compound & symmetry & theory & volume [Å³/atom] \\
\hline
RhIr(BO$_3$)$_2$ & R$\bar{3}$ & r²SCAN & 9.1 \\
MnScF$_7$ & P2$_1$ & r2SCAN+U & 12.0 \\
Sc$_4$InC$_2$S & P$\bar{6}$m2 & r²SCAN & 17.0 \\
IrTe2Br & R3m & r2SCAN+rVV10 & 30.1 \\
Na$_5$PuO$_6$ & C2/m & r2SCAN+U & 12.7 \\
LiCa$_2$CoN$_2$ & P4$_2$/mnm & r²SCAN & 15.3 \\
Tl2NdTbS4 & P2/m & r2SCAN+rVV10 & 26.8 \\
TiFeCuSn & F$\bar{4}$3m & r²SCAN & 14.8 \\
Y$_3$MnO$_7$ & C222$_1$ & r2SCAN+U & 12.6 \\
Sc$_2$FeIr$_9$ & P4/mmm & r²SCAN & 14.6 \\
LaIr$_4$Zn$_8$ & I4/mmm & r²SCAN & 15.8 \\
NaTc$_2$O$_2$Cl$_6$ & Immm & r2SCAN+rVV10 & 19.5 \\